Computed values

With DFT-r2SCAN, we obtain for Ba3Cr2MnRu3H18 (Cc) a magnetic moment of 0.00 μB per atom.
Calculations on V3MnFe2 (P-3m1) with DFT-r2SCAN yield a magnetic moment of 0.31 μB per atom.
With r2SCAN+rVV10, we obtain for TiP3N6 (Pnnm) a magnetic moment of 0.00 μB per atom.
With DFT-r2SCAN, we obtain for MgSi3S2 (R-3m) a magnetic moment of 0.00 μB per atom.
With r2SCAN+U+rVV10, we obtain for CrMoF7 (P-1) (remark: the magnetic order is undecided) a magnetic moment of 0.06 μB per atom.
Calculations on ordered Mg0.75Zn0.25O (Cm) with DFT-r2SCAN yield a magnetic moment of 0.00 μB per atom.
With DFT-r2SCAN, we obtain for PrCoH (I41/amd) (remark: 4f moments left out) a magnetic moment of 0.41 μB per atom.
Calculations on Zr2OSe3 (Ibam) with r2SCAN+rVV10 yield a magnetic moment of 0.00 μB per atom.
With DFT-r2SCAN, we obtain for W2CrCu3 (P4mm) a magnetic moment of 0.03 μB per atom.
With r2SCAN+U, we obtain for BaTmFe2O5 (Pmma) (remark: 4f moments left out) a magnetic moment of 0.00 μB per atom.
Calculations on SrBi5O9 (P1) with r2SCAN+rVV10 (remark: the magnetic order is undecided) yield a magnetic moment of 0.00 μB per atom.
Calculations on MnFeAs (Cmc2_1) with DFT-r2SCAN yield a magnetic moment of 0.00 μB per atom.
Calculations on AuSiNS (Pbca) with r2SCAN+rVV10 yield a magnetic moment of 0.00 μB per atom.
With DFT-r2SCAN, we obtain for MnAl2Si (P6_3/mmc) a magnetic moment of 0.00 μB per atom.
Calculations on Zn5Fe2O8 (R3m) with r2SCAN+U yield a magnetic moment of 0.00 μB per atom.
With r2SCAN+rVV10, we obtain for CdI2-type ZrTe2 a magnetic moment of 0.00 μB per atom.
Calculations on Mg3Co3In4 (Im-3m) with DFT-r2SCAN (remark: the magnetic order is undecided) yield a magnetic moment of 0.00 μB per atom.
With DFT-r2SCAN, we obtain for InTaF3 (Cmm2) (remark: the magnetic order is undecided) a magnetic moment of 0.01 μB per atom.
With DFT-r2SCAN, we obtain for ordered ZnTe0.75Se0.25 (P-43m) a magnetic moment of 0.00 μB per atom.
With DFT-r2SCAN, we obtain for Li3LaAs2 (Pbcn) a magnetic moment of 0.00 μB per atom.
With DFT-r2SCAN, we obtain for ordered Zr0.5Ti0.5O2 (Cmmm) a magnetic moment of 0.00 μB per atom.
With DFT-r2SCAN, we obtain for BaTi4Cu2 (P4_2/mnm) a magnetic moment of 0.00 μB per atom.
With DFT-r2SCAN, we obtain for ScSiO3 (P-31m) a magnetic moment of 0.00 μB per atom.
With DFT-r2SCAN, we obtain for Nb4Fe2Ge (Cmmm) a magnetic moment of 0.00 μB per atom.